Simulation summary

We ran DFT-PBEsol on NbTi3Si2Ge2 [Pm] and found that its B_0 is 155 GPa.

We ran DFT-PBEsol on Al7P4As3 [R3m] and found that its atomic volume is 21.4 Å³/atom.

We ran DFT-PBEsol on La2CdCu [P4/mmm] and found that its ΔE_f is -0.19 eV per atom.

When B2LaRu2 [Fddd, No. 70] is calculated with hybrid DFT (HSE06), the near-Fermi-level density of states (DOS, window half-width ≈ 0.2 eV) is 0.274 states/eV per atom, the VRH shear modulus G is 63.87 GPa, the isotropic Young's modulus in the Voigt–Reuss–Hill (VRH) scheme is 171.8 GPa, the Poisson's ratio ν_H in the Hill approximation is 0.345, the longitudinal sound speed in the polycrystalline material is 5.771 km s⁻¹ and the S-wave velocity of the polycrystalline material is 2.810 km s⁻¹.